First-principles data

tetradymite-type Bi2Se2Te, chlorine-for-tellurium substitution, on 1 of 7 sublattice sites by r²SCAN+D3(BJ) (remark: doubtful) -> substitution energy E_sub -0.71 eV
(0001) AlPdMg2 surface in P63/mmc, film 4.3 angstroms in thickness by rev-vdW-DF2 (remark: doubtful: it includes the strain energy of another functional's geometry) -> E_surf 0.94 J m⁻²
(100) In2Ti5Sb surface in I4/mmm, film 8.3 angstroms in thickness by r2SCAN -> E_surf 1.46 J m⁻²
CaWO4 in I41/a, Fe substituting for W, 12.5% Fe by PBEsol -> total magnetization of the cell 2 μ_B, max. atomic spin moment m_s 1.237 μ_B